When In5AuCa6 (Cmmm, No. 65) is calculated with r2SCAN meta-GGA (remark: metallic, and in good metals electrons carry most of the heat), the ratio of bulk to shear moduli (K/G) is 1.99, the longitudinal sound velocity vL is 3.62 km s⁻¹, the shear sound velocity is 1.99 km s⁻¹, the mean sound velocity vm is 2.22 km s⁻¹, the characteristic Debye temperature Θ is 219 K and the κ_min is 0.46 W m⁻¹ K⁻¹.
When MnCrW (Imma, No. 74) is calculated with r2SCAN meta-GGA (remark: metallic, and in good metals electrons carry most of the heat), the ratio of bulk to shear moduli (K/G) is 2.28, the longitudinal sound velocity vL is 5.44 km s⁻¹, the shear sound velocity is 2.86 km s⁻¹, the mean sound velocity vm is 3.20 km s⁻¹, the characteristic Debye temperature Θ is 406 K and the κ_min is 1.1 W m⁻¹ K⁻¹.
When NiSe (R-3m, No. 166) is calculated with r²SCAN+rVV10 (remark: metallic, and in good metals electrons carry most of the heat), the ratio of bulk to shear moduli (K/G) is 2.11, the longitudinal sound velocity vL is 3.42 km s⁻¹, the shear sound velocity is 1.84 km s⁻¹, the mean sound velocity vm is 2.05 km s⁻¹, the characteristic Debye temperature Θ is 235 K and the κ_min is 0.58 W m⁻¹ K⁻¹.
When BeK2O2 (P2_1/c, No. 14) is calculated with r2SCAN meta-GGA, the ratio of bulk to shear moduli (K/G) is 2.93, the longitudinal sound velocity vL is 4.82 km s⁻¹, the shear sound velocity is 2.33 km s⁻¹, the mean sound velocity vm is 2.62 km s⁻¹, the characteristic Debye temperature Θ is 310 K and the κ_min is 0.83 W m⁻¹ K⁻¹.
We ran r2SCAN meta-GGA on Ti2BiSb3 (Fmm2) (remark: metallic, and in good metals electrons carry most of the heat) and found that its ratio of bulk to shear moduli (K/G) is 1.83, its longitudinal sound velocity vL is 4.34 km s⁻¹, its shear sound velocity is 2.44 km s⁻¹, its mean sound velocity vm is 2.71 km s⁻¹, its characteristic Debye temperature Θ is 287 K and its κ_min is 0.65 W m⁻¹ K⁻¹.
We ran r²SCAN+rVV10 on C14H11O4Rb (C2/c, No. 15) and found that its ratio of bulk to shear moduli (K/G) is 2.47, its longitudinal sound velocity vL is 3.46 km s⁻¹, its shear sound velocity is 1.77 km s⁻¹, its mean sound velocity vm is 1.98 km s⁻¹, its characteristic Debye temperature Θ is 273 K and its κ_min is 0.83 W m⁻¹ K⁻¹.
We ran r2SCAN meta-GGA on AlY2LaO (P4/mmm, No. 123) (remark: metallic, and in good metals electrons carry most of the heat) and found that its ratio of bulk to shear moduli (K/G) is 1.76, its longitudinal sound velocity vL is 5.17 km s⁻¹, its shear sound velocity is 2.94 km s⁻¹, its mean sound velocity vm is 3.27 km s⁻¹, its characteristic Debye temperature Θ is 344 K and its κ_min is 0.77 W m⁻¹ K⁻¹.
We ran r2SCAN meta-GGA on RhY4SeS2 (P2/m, No. 10) (remark: metallic, and in good metals electrons carry most of the heat) and found that its ratio of bulk to shear moduli (K/G) is 1.91, its longitudinal sound velocity vL is 4.94 km s⁻¹, its shear sound velocity is 2.74 km s⁻¹, its mean sound velocity vm is 3.05 km s⁻¹, its characteristic Debye temperature Θ is 321 K and its κ_min is 0.72 W m⁻¹ K⁻¹.
We ran r2SCAN meta-GGA on In8NiLa2 (P4/mmm, No. 123) (remark: metallic, and in good metals electrons carry most of the heat) and found that its ratio of bulk to shear moduli (K/G) is 1.99, its longitudinal sound velocity vL is 3.67 km s⁻¹, its shear sound velocity is 2.01 km s⁻¹, its mean sound velocity vm is 2.24 km s⁻¹, its characteristic Debye temperature Θ is 229 K and its κ_min is 0.50 W m⁻¹ K⁻¹.
When MnTi2Si2 (P4/mbm, No. 127) is calculated with r2SCAN meta-GGA (remark: metallic, and in good metals electrons carry most of the heat), the ratio of bulk to shear moduli (K/G) is 1.36, the longitudinal sound velocity vL is 7.52 km s⁻¹, the shear sound velocity is 4.58 km s⁻¹, the mean sound velocity vm is 5.06 km s⁻¹, the characteristic Debye temperature Θ is 618 K and the κ_min is 1.6 W m⁻¹ K⁻¹.
We ran r²SCAN+rVV10 on CsEr6CI12 (R-3) and found that its ratio of bulk to shear moduli (K/G) is 1.45, its longitudinal sound velocity vL is 2.65 km s⁻¹, its shear sound velocity is 1.59 km s⁻¹, its mean sound velocity vm is 1.76 km s⁻¹, its characteristic Debye temperature Θ is 159 K and its κ_min is 0.30 W m⁻¹ K⁻¹.
We ran r2SCAN meta-GGA on Ca2Pt5P2 (P4/mmm) (remark: metallic, and in good metals electrons carry most of the heat) and found that its ratio of bulk to shear moduli (K/G) is 2.70, its longitudinal sound velocity vL is 4.21 km s⁻¹, its shear sound velocity is 2.09 km s⁻¹, its mean sound velocity vm is 2.35 km s⁻¹, its characteristic Debye temperature Θ is 274 K and its κ_min is 0.72 W m⁻¹ K⁻¹.